clean (100)-oriented TiN surface, reaction Ru(tmm)(CO)3 → Ru(tmm)(CO)2* + CO* (Ru(tmm)(CO)3 = tricarbonyl(trimethylenemethane)ruthenium) at a full inhibitor layer of phenol (bound by phenol → C6H5O* + ½ H2; 5.6 per nm²), less one molecule per cell,, supercell area of 1.78 nm² by rev-vdW-DF2//r2SCAN+rVV10 (remark: not checked against measurements; from a constrained structure, not a true saddle) → apparent activation energy relative to the separated reactants 4.00 eV, activation barrier relative to the adsorbed state 4.72 eV, ETS(inhibited) − ETS(uninhibited), each at its best site 4.30 eV
amorphous SiO₂ with 4.1 OH/nm², reaction O-[C6H15Si]* + Ru(EtCp)2 → O-Ru(EtCp)* + [C6H15Si]EtCp (Ru(EtCp)2 = bis(ethylcyclopentadienyl)ruthenium) at a full inhibitor layer of (tert-butyl)(dimethylamino)dimethylsilane (bound by SiMe2(tBu)(NMe2) + H* → SiC6H15* + C2H7N; 2.1 per nm²), supercell area of 1.45 nm² by optB88-vdW//r2SCAN+rVV10 (remark: not checked against measurements; from a constrained structure, not a true saddle; one patch of a glass that a learned potential made; the slab has a lower form) → apparent activation energy relative to the separated reactants 5.01 eV, activation barrier relative to the adsorbed state 6.15 eV
Ru(0001) with a (2×2) overlayer of 0.25 ML O in hcp hollow sites, reaction HfCp(NMe2)3 → Hf(C5H5)(NMe2)2* + NMe2* (HfCp(NMe2)3 = (cyclopentadienyl)tris(dimethylamido)hafnium), supercell area of 1.01 nm² by optB88-vdW//r2SCAN+rVV10 (remark: r2SCAN+rVV10 missed its lab check on barriers; crowded by its periodic images) → apparent activation energy relative to the separated reactants -1.74 eV
amorphous HfO₂ with 6.7 OH/nm², reaction O-[C3H9Si]* + GaCl3 → O-GaCl2* + [C3H9Si]Cl at a full inhibitor layer of (dimethylamino)trimethylsilane (bound by SiMe3(NMe2) + H* → SiC3H9* + C2H7N; 2.5 per nm²), supercell area of 1.19 nm² by ωB97M-V//r2SCAN+rVV10 (remark: not checked against measurements; one patch of a glass that a learned potential made) → apparent activation energy relative to the separated reactants -0.08 eV, activation barrier relative to the adsorbed state 2.01 eV, ΔE, separated reactants → adsorbed products -1.50 eV, energy of the separated products relative to the separated reactants -1.08 eV
W(110) (clean surface), reaction [C4H9S]* + MoCp2H2 → H* + [C4H9S]MoH(C5H5)2 (MoCp2H2 = bis(cyclopentadienyl)dihydridomolybdenum) at a full inhibitor layer of butanethiol (bound by BuSH → C4H9S* + ½ H2; 6.1 per nm²), supercell area of 1.48 nm² by optB88-vdW//r2SCAN+rVV10 (remark: not checked against measurements; from a constrained structure, not a true saddle) → apparent activation energy relative to the separated reactants 6.26 eV, activation barrier relative to the adsorbed state 6.76 eV
Cu(111) (clean surface), reaction Ru(EtCp)2 → Ru(EtCp)* + EtCp* (Ru(EtCp)2 = bis(ethylcyclopentadienyl)ruthenium) at a full inhibitor layer of 1,2-ethanedithiol (bound by ethanedithiol → C2H5S2* + ½ H2; 6.1 per nm²), less one molecule per cell,, supercell area of 1.48 nm² by r2SCAN+rVV10 (remark: not checked against measurements; a surface atom is drawn up, over an unknown barrier; from a constrained structure, not a true saddle; the reference layer relaxed to a lower form) → apparent activation energy relative to the separated reactants 2.87 eV, activation barrier relative to the adsorbed state 3.70 eV